Calculated properties

Formula  Space group  Case  Method  Remark  Result
amorphous InGaZnO4 of low density (5.53 g/cm³)  -  In atom (neighbours O at 2.05, 2.08, 2.11, 2.16 and 2.22 Å; nearest metal Ga at 3.00 Å; 5.55 Å from the defect) at an O vacancy (charge +1; the missing O was bonded to 2 In and 1 Ga; nearest metals In at 2.0 Å, In at 2.2 Å, Ga at 2.8 Å, Zn at 3.8 Å and Zn at 4.0 Å)  r2SCAN  not checked against measurements; a learned potential made the glass; this method's Ga and In couplings were 30 to 70% too small in two measured radicals; the isotropic part lacks core polarization; this form is never the stable one in HSE06  a_iso(¹¹⁵In) 24.5 MHz; smallest-magnitude principal value of the ¹¹⁵In hyperfine tensor 23.0 MHz; A_mid(¹¹⁵In) (hyperfine principal value of intermediate magnitude) 23.4 MHz; strongest principal hyperfine coupling to the indium-115 nucleus 27.2 MHz
loss of H⁺ from [TaF(OH)5]⁻ to give [TaOF(OH)4]²⁻ in aqueous solution  -  -  PBE0-D3(BJ)/SMD//B3LYP-D4 with no outer waters and a literature proton hydration energy  the same calculation in ωB97M-V/SMD missed its lab check; the method's mean absolute error on like measurements is 4.1 log units  acid dissociation exponent at 25 °C 14.1
the gas-phase reaction Ti(NEtMe)(OMe)3 → TiH(OMe)3 + MeN=CHMe  -  -  PBE0-D3(BJ)  not checked against measurements  ΔrH(298 K) 174.8 kJ mol⁻¹; reaction entropy at 298 K and 1 bar 167 J/(mol K)
reaction Rh(cod)(Cp)* → Rh(cyclo[CCHCHCHCH])(cod)* + H* on Rh(211)  -  cod: 1,5-cyclooctadiene  RPBE//rev-vdW-DF2  the reactant is unbound in this method, so this means little  activation energy from the adsorbed reactant 0.48 eV
MFM capacitor at V = 0 (film: Pca21 Hf0.5Zr0.5O2 (001), both electrodes: W (110))  -  8 cation planes thick, ordered alloy, bcc W strained to fit the film, abrupt single-domain model, polarization counted from cubic fluorite, with 1 O added for each outermost cation at its top interface, polarized toward the top interface  r2SCAN+rVV10  not checked against measurements  P⊥(mid-film)/P⊥(bulk) 97 %
(001)-(2×1) surface of Si, clean away from the reaction site  -  reaction BH* → B* + H* (decomposition of an adsorbed fragment; the group's H moves to a surface Si atom that is two bonds from its site) bridging the two atoms of one dimer (Si and Si), surface supercell of 2.36 nm²  transition-state theory on HSE06-D3(BJ)//r2SCAN+rVV10  r2SCAN+rVV10 missed its lab check on barriers  log k (base 10, s⁻¹), 400 °C -0.2; log k (base 10, s⁻¹), 600 °C 2.8; log k (base 10, s⁻¹), 800 °C 4.7; log k (base 10, s⁻¹), 1000 °C 6.0
GaN (gallium(III) nitride)  -  Mn_Ga, total magnetic moment 4 μB for q = 0 and 5 μB for q = -1  r2SCAN  such values missed their lab check  lattice relaxation energy in charge state 0, starting from the relaxed structure of charge state -1 0.57 eV; dimensionless Huang–Rhys coupling constant S for the defect relaxing in charge state 0 from its charge -1 geometry 9.4; effective harmonic phonon energy of the q = 0 potential energy curve in the 0/-1 configuration coordinate diagram 55 meV; lattice relaxation energy in charge state -1, starting from the relaxed structure of charge state 0 0.62 eV; dimensionless Huang–Rhys coupling constant S for the defect relaxing in charge state -1 from its charge 0 geometry 11; effective harmonic phonon energy of the q = -1 potential energy curve in the 0/-1 configuration coordinate diagram 53 meV
V_O defect in amorphous Ga-Zn oxide, Ga/Zn = 1/2  -  sample #1, 156 atoms  DD-PBE0 + transition-state theory with r2SCAN prefactors  a learned potential made the glass; not checked against measurements  log10 D (cm²/s) at 100 °C, EF at the CBM, with trapping in charge state 0 -35.9; log10 D (cm²/s) at 200 °C, EF at the CBM, with trapping in charge state 0 -28.1; log10 D (cm²/s) at 300 °C, EF at the CBM, with trapping in charge state 0 -23.0; log10 D (cm²/s) at 400 °C, EF at the CBM, with trapping in charge state 0 -19.5
low quartz (silicon dioxide)  -  V_O-Hf_Si associate, charge -1, spin 1/2, about C1 symmetry, nucleus: O with 1 Si at 1.58 Å and 1 Hf at 1.97 Å, 1.97 Å from the atom with the most spin  HSE06  a lower, rearranged state exists  ¹⁷O isotropic hyperfine coupling constant -0.63 MHz; ¹⁷O axial hyperfine parameter b with A∥ = a + 2b -4.23 MHz; nuclear quadrupole coupling constant of ¹⁷O -2.46 MHz; nuclear quadrupole coupling asymmetry η 0.27; net spin within the atom's Voronoi cell 0.047 electrons; p-orbital spin population in the atom's PAW sphere 0.009 electrons
AlN(10-10) surface with every top-layer Al capped by one NH2 and every top-layer N capped by one H  -  reaction N-AlCl2* + H → N-AlCl* + HCl (ligand's removal by a hydrogen atom; following N-H* + AlCl3 → N-AlCl2* + HCl; the grafted Al is bonded to one N and two NH2 of the surface), surface supercell of 0.93 nm²  RPBE//r2SCAN+rVV10  not checked against measurements  E_ads before reaction (negative = bound) 0.13 eV; reaction energy from separated reactants to separated products 0.30 eV; E_rxn with the gaseous product still adsorbed, relative to the separated reactants 0.32 eV; desorption energy of the gas-phase product -0.02 eV
gaseous TeCl(NEtMe)  -  name: chloro(ethylmethylamido)tellurium  ωB97M-V//ωB97X-D3(BJ)  -  Te 5p contribution to the orbital from which the electron is removed in vertical ionisation 84 %; Cl 3p contribution to the orbital from which the electron is removed in vertical ionisation 13 %; root-mean-square radius of the orbital emptied on vertical ionisation 1.8 Å
amorphous HfO2 with 6.7 OH groups/nm²  -  surface Hf atom (bonded to 6 O, and to O of the adsorbate; 3.1 Å below the adsorbate-free surface's top heavy atom; one of 2 alike) beside adsorbed atomic O, coverage 0.84 × 10¹⁴ cm⁻²  r2SCAN ΔSCF on r2SCAN+rVV10 geometries  its lab check passed, but had no case like this; one small patch, and a learned potential made the glass; its calibration, in a metal, may not carry over; a bond of the surface opens; less sure for a transition metal in a compound  hafnium 4f7/2 ionisation energy referred to the adsorbate-free surface's vacuum level after calibration against a single measured line 20.75 eV
rhombohedral YOF  R-3m  P on O's site  HSE06  a further charge may be stable; not checked against measurements  highest thermodynamically stable charge state 5 e; q_min (lowest stable charge state) -1 e
gas-phase reaction ZrFCl3 → ZrFCl2 + Cl  -  -  a collision-limit estimate on r2SCAN-D4//PBE0-D3(BJ)  not checked against measurements  log10 of the upper limit to the high-pressure-limit rate constant (s⁻¹) at 200 °C -36.4; log10 of the upper limit to the high-pressure-limit rate constant (s⁻¹) at 300 °C -27.1; log10 of the upper limit to the high-pressure-limit rate constant (s⁻¹) at 400 °C -20.5
prereaction complex for the insertion BBr3(g) + SiH2(g) → BBr2SiH2Br(g)  -  spin singlet  r2SCAN-D4//ωB97X-D3(BJ)  not checked against measurements  relative enthalpy at 298 K (vs. separated reactants) -105.0 kJ mol⁻¹
tetragonal (P42/nmc) ZrO2 with uncompensated vacancies on 3.12% of the O sites  -  clamped to the polar phase's (001) plane at +2% biaxial strain, in its own lowest orientation, Zr32O62 cell  LDA  not checked against measurements  shortest axis of the pseudocubic unit cell 4.965 Å; intermediate edge length of the pseudocubic cell 5.118 Å; max(apc, bpc, cpc) 5.316 Å
otherwise H-covered Si(001)-2×1  -  reaction SiH4(g) → SiH3* + H* (dissociative adsorption; SiH3 goes to the Ge atom and H to the Si atom) at the two atoms of one dimer (bare Si and bare Ge), 2.36 nm² cell  transition-state theory on HSE06-D3(BJ)//r2SCAN+rVV10  r2SCAN+rVV10 missed its lab check on barriers  log10 of the number of barrier crossings per second per free site from the gas at 1 Torr, 400 °C 3.6; log10 of the number of barrier crossings per second per free site from the gas at 1 Torr, 600 °C 3.5; log10 of the number of barrier crossings per second per free site from the gas at 1 Torr, 800 °C 3.5; log10 of the number of barrier crossings per second per free site from the gas at 1 Torr, 1000 °C 3.5; log10 k_ads→TS (k in s⁻¹) at 400 °C 9.9; log10 k_ads→TS (k in s⁻¹) at 600 °C 10.4
amorphous Al2O3 with 7.2 OH/nm²  -  reaction [C5H7O2]* + Mo(cht)(CO)3 → [C5H7O2]Mo(cht)(CO)2* + CO (Mo(cht)(CO)3 = tricarbonyl(cycloheptatriene)molybdenum) at a full inhibitor layer of acetylacetone (enol) (bound by Hacac + OH* → C5H7O2* + H2O; 3.6 per nm²), 1.11 nm² supercell, gas pressure 10 Pa  transition-state theory on rev-vdW-DF2//r2SCAN+rVV10  not checked against measurements; an unconfirmed saddle; one patch of a glass that a learned potential made; the slab has a lower form; with estimated vibrations  activation energy of the reaction from the adsorbed state, from the local Arrhenius slope at 250 °C 1.68 eV; lg(k/s⁻¹) for the reaction starting from the adsorbed state, 250 °C -4.4; log10(k_rev/s⁻¹) at 250 °C 10.3; lg of the reactive collision probability at the surface at 250 °C -18.0
Cu atom dissolved interstitially in amorphous Ru50Ti50  -  geometry-optimized from the largest cavities, site average  RPBE on r2SCAN geometries  the same calculation in r2SCAN missed its lab check; a learned potential made the glass; some hops don't start from their lowest state; the glass settled further at some sites; single hops understate the barrier to diffusion  lowest hopping barrier (single jump) 0.88 eV
Ag segregated at the Σ3 (112)[1-10] symmetric tilt grain boundary in fcc Cu  -  on the most open Cu site of the GB, 1 solute/0.63 nm²  r2SCAN  this method missed its lab check  segregation energy relative to a substitutional site in bulk Cu (negative = favorable segregation) -0.25 eV
disordered RuO2 layer on Ru(0001), with 3.8 OH per nm² (a model of ruthenium's native oxide)  -  reaction O-H* + WF6 → O-WF5* + HF, 1.57 nm² cell, gas at 10 Pa  transition-state theory on rev-vdW-DF2//r2SCAN+rVV10  this method missed its lab check on sticking probabilities; a lower path may exist; its electronic state is in doubt; one patch of a glass that a learned potential made; other bonds change too; with estimated vibrations  log10(k_rev/s⁻¹) at 250 °C 11.7
cubic diamond (carbon)  -  H_i, in the most stable geometry along its diffusion pathway  HSE06  the same calculation in r2SCAN missed its lab check  lowest principal value of the elastic dipole tensor for q = +1, EF = E_VBM (positive = expansive) 5.5 eV; elastic dipole tensor, middle principal component, q = +1, EF at VBM, positive if the defect expands the lattice 5.8 eV; highest elastic dipole principal value for the defect with charge +1, Fermi level at the top of the valence band (expansion positive) 19.1 eV
wurtzite AlN with Mg on 37.5% of the cation sites and W on 12.5% of the cation sites  -  stress-free, one quasi-random Al24Mg18W6N48 cell  r2SCAN+rVV10  not checked against measurements  lattice parameter a 3.270 Å; lattice constant c 4.993 Å
am-Ga2O3  -  O atom (neighbours Ga at 1.90 Å (which has 4 O), Ga at 1.91 Å (4 O), Ga at 1.96 Å (5 O); 2.48 Å from the defect) at an O vacancy (charge +2; the missing O was bonded to 3 Ga; nearest metals Ga at 2.3 Å, Ga at 2.4 Å, Ga at 2.7 Å, Ga at 3.0 Å and Ga at 3.3 Å), broadened by 1 eV, energy scale aligned to the experimental peak of ZnO  LAK with a full core hole on r2SCAN geometries  not checked against measurements; a learned potential made the glass  σ_peak (O K-edge absorption, 1st of 2 peaks) 1.35 Mb; absolute height of the 2nd of 2 peaks in the oxygen K-edge absorption spectrum 0.70 Mb